DFT results

Crystal; Symmetry; System; Theory; Remark; Result
orthorhombic Ti2As; #62; (001)-oriented surface, 8.1 Å thick film; HSE06; -; theoretical band-gap energy 0.00 eV
cubic InAg2Dy; #225; (110)-oriented surface, 4.9 Å thick film; PBEsol+SOC; -; surface energy per unit area 0.97 J m-2
monoclinic Pb3BaO4; #6; -; r2SCAN+D3(BJ); -; harmonic mean of the directional hole effective masses 0.991 m_0
La4Ti3O12; R-3; Ga substituting for Ti (site 2 of 2), 1 in 6; r2SCAN; -; "net magnetic moment of the simulation cell (spin only) 1 μ_B; largest single-site spin moment (m_max) 0.188 μ_B"
tetragonal MoW5; #123; (110)-oriented surface, 8.9 Å thick film; PBEsol; doubtful; DOS near E_F (about ±0.2 eV) 0.816 states/eV per atom
ScMnSi; P4/nmm; (100) surface, 9.4 Å film; TM; -; theoretical band-gap energy 0.00 eV
tetragonal Cu2La4O; #139; (100)-oriented surface, 12.3 Å thick film; r2SCAN; -; work function 2.49 eV
monoclinic ordered GeS0.5Se1.5; #8; -; DD-RSH-CAM+SOC; -; "theoretical largest energy gap near the Fermi level 2.647 eV; theoretical electronic gap between occupied and empty levels 2.647 eV"
trigonal CsGeSbBr6; #149; -; r2SCAN; -; "G_VRH 3.75 GPa; VRH-averaged elastic modulus E 10.20 GPa; C11 20.76 GPa; C12 12.38 GPa; C13 9.12 GPa"
monoclinic Cd2UO5; #15; N substituting for O (N_O) (site 2 of 3), site fraction 1/20; PBEsol; -; "a 11.53 Å; lattice parameter b 5.478 Å; lattice parameter c 7.903 Å; average bond length at the dopant site (3 nearest neighbors) 2.213 Å; per-atom volume change ΔV/V_0 0.069 %"
B2 PtSc; #221; -; HSE06; -; "DOS near E_F (about ±0.2 eV) 0.467 states/eV per atom; avg. Fermi velocity v_F 9.211 10⁵ m/s"
monoclinic ZrHf5N5; #12; neutral N vacancy (V_N) (site 1 of 3), 33-atom host supercell; r2SCAN; -; DOS near E_F (about ±0.4 eV) 0.368 states/eV per atom